DFT results

[PET-MAD-S 1.6 (machine-learned potential)] PbSi3Ge4 [Cm, monoclinic]: GH = 37.87 GPa, VRH Young's modulus = 95.41 GPa, VRH Poisson's ratio = 0.260, polycrystalline longitudinal sound velocity = 4.786 km/s, transverse acoustic velocity vT in polycrystalline form = 2.727 km/s, Debye temperature from elastic constants = 314.0 K
[PET-MAD-S 1.6 (machine-learned potential)] rhombohedral germanium(II) selenide, -1% biaxial strain in the (0001) plane (remark: doubtful: it relaxed to a cell whose proportions differ from the given one's by over 8%): lowest ω_opt(Γ) (< 0 if imaginary) = 140.7 cm⁻¹
[GFN1-xTB (tight binding)] Mo2S3Se, isolated sheet, -1.5% uniaxial strain along a shortest lattice vector: directionally averaged hole effective mass (harmonic mean) = 1.384 m0, E(ε) − E(0) = 1.775 meV per atom, σ2D (uniaxial, tensile positive) = -1.233 N/m
[GFN1-xTB (tight binding)] SnSi5Ge6 [C2, monoclinic], +3% uniaxial strain along [010], other dimensions held: computed lowest direct band-gap energy E_dir = 0.468 eV